We ran DFT-PBEsol on C1 O6 Si2 [C2] and found that its mean electron effective mass is 0.54 m_e.
When SiSbAsO7 [P63] (at 20 GPa) is calculated with rev-vdW-DF2, the mean electron effective mass is 0.44 m_e.
We ran DFT-PBEsol on Cd1 Pb1 Se2 [R-3m] (at 1 GPa) (remark: doubtful: the gap is so narrow that the bands may be inverted) and found that its mean electron effective mass is 0.19 m_e.
When Se8 Si1 Sn3 [P-3m1] is calculated with PBE+D3(BJ) (remark: doubtful: the gap is so narrow that the bands may be inverted), the mean electron effective mass is 0.32 m_e.
When Ge1 O8 Si3 [Fmm2] is calculated with DFT-r2SCAN, the mean electron effective mass is 0.62 m_e.
When Ge6 Hf1 Si4 Sn1 [C222] is calculated with DFT-r2SCAN, the mean electron effective mass is 0.23 m_e.
We ran DFT-r2SCAN on BaTiO2S [Pm] (-2.4% uniaxial strain along [010], other dimensions held) (remark: doubtful) and found that its mean electron effective mass is 1.19 m_e.
We ran DFT-PBEsol on K3CrF6 [Fm-3m] (remark: doubtful) and found that its mean electron effective mass is 2.60 m_e.
We ran DFT-PBE on Hf2 Li6 O7 [C2/c] (+3% biaxial strain in the (001) plane, other dimensions held) and found that its mean electron effective mass is 0.77 m_e.
When a sheet of Ga2SeS (+2% uniaxial strain along a shortest lattice vector, other dimensions held) is calculated with PW91, the mean electron effective mass is 0.18 m_e.
When Li8 O6 Ti1 [R-3] (at 9 GPa) is calculated with WC (remark: doubtful), the mean electron effective mass is 3.53 m_e.
We ran DFT-r2SCAN on Cd1 Mg1 O6 Zn4 [Cm] and found that its mean electron effective mass is 0.19 m_e.
We ran PBE+D3 on CdSnO3 [R32] and found that its mean electron effective mass is 0.13 m_e.
We ran PBEsol+D3(BJ) on w-BN [P63mc] (+3% uniaxial strain along [0001]) and found that its mean electron effective mass is 0.41 m_e.
We ran LAK on Zn6S5Se [P3m1] and found that its mean electron effective mass is 0.21 m_e.
When Ba4 Na1 O1 Sb3 [I4/mcm] is calculated with DFT-PBEsol, the mean electron effective mass is 0.46 m_e.
When Nb1 O6 Pb2 Sc1 [P4/mmm] is calculated with WC (remark: doubtful), the mean electron effective mass is 0.43 m_e.
When Cd1 Ge2 O7 Sn1 [C2] (+2% uniaxial strain along [100]) is calculated with DFT-PBEsol, the mean electron effective mass is 0.24 m_e.
We ran DFT (LDA) on Cd1 Hf2 Mg1 O6 [R3] and found that its mean electron effective mass is 0.46 m_e.
When Ge2 Pt3 Si1 Ti3 [I-4m2] (+1.5% biaxial strain in the (001) plane) is calculated with DFT-PBE (remark: doubtful), the mean electron effective mass is 0.54 m_e.
When S1 Se1 Sn1 [Cm] (+2% biaxial strain in the (001) plane) is calculated with DFT (LDA), the mean electron effective mass is 0.36 m_e.
We ran DFT (LDA) on TiSiO4 [Imm2] (at 7.5 GPa) and found that its mean electron effective mass is 2.80 m_e.
We ran DFT-PBE on Cu4 In3 O8 Sc1 [C2/m] (-1.6% biaxial strain in the (001) plane) and found that its mean electron effective mass is 0.54 m_e.
We ran DFT-PBE on Ge3 S4 Sn1 [Pm] (remark: doubtful) and found that its mean electron effective mass is 0.25 m_e.